compound  space group  case  functional  result  expt.
cubic ZrO2  Fm-3m, No. 225  under 6 GPa pressure  r²SCAN  minimum optical phonon frequency ω_min at the Γ point (imaginary modes negative) 267.8 cm-1; average ε∞ 5.300; zero-frequency electronic refractive index (directional average) 2.302; optical anisotropy Δn (ne − no) 0.000  ZrO2 (baddeleyite, P21/c) at ambient pressure: size of the birefringence 0.07 (single crystal, at 589 nm); ZrO2 (cubic, Fm-3m) at ambient pressure: electronic permittivity 4.8, refractive index 2.149 (single crystal, at 683 nm, cubic phase retained at room temperature)
Co2Mo  Fd-3m, No. 227  -  EAM (force field)  polycrystalline longitudinal sound velocity 5.451 km s⁻¹; aggregate shear-wave velocity VS 2.779 km s⁻¹; Debye temperature derived from elastic moduli 393.9 K  -
NiPd2PtSi4  Pm, No. 6  -  GGA-PBEsol  a-axis lattice constant 8.020 Å; lattice parameter b 3.487 Å; lattice parameter c 8.039 Å; density ρ 8.586 g/cm³; mean distance to the closest neighbouring atom 2.374 Å; angle between the a and c axes of the conventional cell 95.01 degrees  -
ordered Ge0.4Si0.6  C2/m, No. 12  -1% isotropic strain within the (001) plane  HSE06@PBE  calculated direct band gap 1.440 eV  -